Task: estimate the PBE+D3(BJ) result for Ga<sub>3</sub>In<sub>2</sub>P<sub>2</sub>As<sub>3</sub> in No. 8.
Answer: ΔH<sub>mix</sub> relative to Ga<sub>5</sub>P<sub>2</sub>As<sub>3</sub> (Imm2) and In<sub>5</sub>P<sub>2</sub>As<sub>3</sub> (Imm2) 14.03 meV/atom

Task: estimate the LAK result for Ga<sub>2</sub>In<sub>3</sub>P<sub>2</sub>As<sub>3</sub> in No. 44 (remark: doubtful: it includes the strain energy of another functional's geometry).
Answer: ΔH<sub>mix</sub> relative to Ga<sub>5</sub>P<sub>2</sub>As<sub>3</sub> (Imm2) and In<sub>5</sub>P<sub>2</sub>As<sub>3</sub> (Imm2) 28.25 meV/atom